Simulation summary

Crystal  Case  Method  Remark  Result
amorphous SiO2 surface with an OH density of 4.1 nm⁻²  reaction O-H* + O-MoOCl3* → (O)2MoOCl2* + HCl (later ligand exchange; following O-H* + MoOCl4 → O-MoOCl3* + HCl; the grafted Mo is bonded to one O and one OH of the surface), surface supercell of 1.45 nm²  ωB97M-V//r²SCAN+rVV10  r2SCAN+rVV10 missed its lab check on barriers; one patch of a glass that a learned potential made  activation barrier 1.23 eV; reverse barrier (from the adsorbed products) 0.85 eV
hydroxylated (-111) face of monoclinic-phase ZrO2 bearing 4.5 bridging OH groups per square nanometer  C atom (in C7H11HfN; bonded to 3 H and N; one of 2 alike) of the adsorbed product of the step O-H* + O-Hf(C5H5)(NMe2)2* → (O)2Hf(C5H5)(NMe2)* + HNMe2 (earlier: HfCp(NMe2)3 binds at O-H and loses NMe2 as HNMe2), adsorbate coverage of 0.75 per nm²  HSE06 ΔSCF on r²SCAN+rVV10 geometries  not checked against measurements; the product may have lower forms  core-level C 1s binding-energy shift (relative to C bonded to 3 H and N in gaseous HfCp(NMe2)3) -0.52 eV
O replacing one S atom in isolated 1L pentagonal PdS2  -  dielectric-dependent range-separated hybrid r²SCAN  a charge is only barely stable  most stable charge with Fermi level in mid gap 0.00 e; highest stable charge 1 e; lowest stable charge -1 e
amorphous In-Ga-Zn oxide (In:Ga:Zn = 1:4:1)  Ga atom (neighbours O at 1.81, 1.88, 1.93 and 1.95 Å; H at 2.13 Å; nearest metal Ga at 2.86 Å; 2.13 Å from the defect) at interstitial H (charge 0; as H on metal; nearest metals Zn at 1.7 Å, Ga at 2.1 Å, Ga at 2.6 Å, Ga at 2.7 Å and Ga at 3.1 Å)  HSE06 on r²SCAN geometries  a learned potential made the glass; this form is never the stable one in HSE06  net s spin on the atom (in its PAW sphere) -0.005 electrons; net p spin on the atom (in its PAW sphere) -0.004 electrons; net d spin on the atom (in its PAW sphere) 0.007 electrons
aqueous cleavage of the Si-O bond of Si(CH(CH3)2)(OH)2-OSiH3 (a cluster model of a low-k film or a silane's monolayer) by HF with H3O⁺  3 additional explicit water molecules, 1 M preassociated etchant, associative pathway  r²SCAN-D4/SMD//B3LYP-D4  this method missed its lab check  Gibbs energy barrier at 25 °C (largest rise from the reactants or any minimum reached first) 64.6 kJ/mol; log10 of the Eyring rate per bond in s⁻¹ (25 °C, 1 mol/L of preassociated etchant) 1.5
the gas-phase dissociation GeCl3(OMe) → GeCl3 + OCH3  -  r²SCAN-D4//ωB97X-D3(BJ)  not checked against measurements  bond dissociation energy at 0 K 3.35 eV
the bcc Mo(110) / about 10 Å of melt-quenched Ti2ON / bcc Mo(110) junction  the lowest in energy of 3 small samples, listed from the bottom up, close-packed rows parallel  RPBE  the same calculation in r2SCAN missed its lab check; a learned potential made the glass  rigid work of separation (at the weakest rigid cut) 3.65 J/m²; relaxed work of separation (at the weakest rigid cut) 3.05 J/m²; rigid work of separation (between the lower Mo and the Ti2ON) 3.83 J/m²; rigid work of separation (between the Ti2ON and the upper Mo) 3.65 J/m²
amorphous gallium zinc oxide with an atomic Ga:Zn ratio of 1:2  Zn atom (bonded to 6 O; to 4 O without the defect; 2.65 Å from the defect) at interstitial H (charge -1; as a hydroxyl; nearest metals Ga at 2.3 Å, Zn at 2.3 Å, Zn at 2.4 Å, Zn at 2.6 Å and Zn at 2.7 Å)  LAK on r²SCAN geometries  such values missed their lab check; a learned potential made the glass; metals trap two of the electrons, and in HSE06 such forms are almost never as stable as charge +1; includes a lasting rearrangement of the glass  quadrupole coupling C_Q of ⁶⁷Zn -10.0 MHz